| formula | symmetry | system | theory | remark | result |
|---|---|---|---|---|---|
| freestanding (-111)-oriented monoclinic ZrO₂ (P21/c) thin film with a thickness of 6 cation layers | - | 2×1 in-plane supercell, bare slab, 2 Al replacing Zr plus 1 O vacancy in a 89 Å² cell, dopants in the topmost cation layer | PBEsol on r²SCAN+rVV10 geometries | not checked against measurements | solution energy (taking up corundum and giving off monoclinic ZrO2) 0.706 eV per Al; change on doping in the vacuum-level step (face near the dopants minus far face) -0.36 eV |
| amorphous mixed oxide of indium, gallium and zinc in the atomic proportions 2:1:3 | - | O atom (bonded to 2 In and 1 Zn; 3.12 Å from the defect) at an O vacancy (charge +2; the missing O was bonded to 2 In and 1 Zn; nearest metals Zn at 2.1 Å, In at 2.4 Å, In at 2.8 Å, Zn at 3.1 Å and Zn at 3.1 Å) | DFT (r2SCAN) | such values missed their lab check; a learned potential made the glass; includes a lasting rearrangement of the glass | quadrupole coupling C_Q of ¹⁷O 5.25 MHz; field-gradient asymmetry η 0.40 |
| gaseous RuH2Cl2 | - | name: dichlorodihydridoruthenium | binary-encounter-Bethe (BEB) theory on G0W0 levels//ωB97X-D3(BJ) | not checked against measurements | electron-impact ionization rate coefficient (Maxwellian electrons, kT = 2 eV) 2.8e-16 m³/s; electron-impact ionization rate coefficient (Maxwellian electrons, kT = 3 eV) 2.6e-15 m³/s; electron-impact ionization rate coefficient (Maxwellian electrons, kT = 5 eV) 1.8e-14 m³/s; electron-impact ionization rate coefficient (Maxwellian electrons, kT = 10 eV) 9.6e-14 m³/s |
| monoclinic hafnium oxide | P2₁/c | Nb-Si pair (Nb_{Hf}–Si_{Hf}), charge -2, spin 1/2, about C1 symmetry, nucleus: Nb with 7 O at 2.09 to 2.30 Å, part of the defect and with the most spin | DD-PBE0 on HSE06 geometries | may be spin-contaminated | net spin on the atom (in its Voronoi cell) 1.494 electrons |
| O diffusion along the coincidence interface of Ru(0001) with two sheets of graphene | - | lattice-matched at 13:16 surface cells with a 13.9° twist, mismatch strain of -1% and -1% taken up by graphene | rev-vdW-DF2 | the same calculation in r2SCAN missed its lab check; an idealized interface | segregation energy from its most stable site in bulk Ru (negative if bound) -2.80 eV |
| α-cristobalite SiO₂(101) at a coverage of 4.9 F/nm² | - | one impact of a neutral 25 eV Ar atom, along the normal, straight-in line passing 0.67 Å from F (z = +0.9 Å) and 1.21 Å from Si (z = −0.6 Å), z from the top, slab at 0 K | r²SCAN molecular dynamics | one trajectory, not a mean | kinetic energy of the atoms that stay (at the run's end, after 240 fs) 7.33 eV; gain in potential energy (at the run's end, after 240 fs) 10.22 eV; energy carried off by the damping that stands for the surrounding solid (at the run's end, after 240 fs) 4.92 eV |
| zincblende gallium arsenide | - | Ga-N pair (Ga_{As}–N_{As}), charge 0, Cs symmetry, local vibrational mode: the 3rd highest of 3 | DFT (r2SCAN) | the ground state's spin is unsure; a nearby empty level may soften the modes too much; another spin is lower in r2SCAN | isotope shift of the harmonic wavenumber (¹⁵N in place of ¹⁴N at the defect's N) -14.3 cm-1 |
| single Ti adatom on 3%-biaxially-tensile-strained graphene | - | - | rev-vdW-DF2 | the same calculation in r2SCAN+rVV10 missed its lab check on barriers; a closer site of lower spin may have been missed | hopping diffusion barrier in the easiest direction 0.609 eV |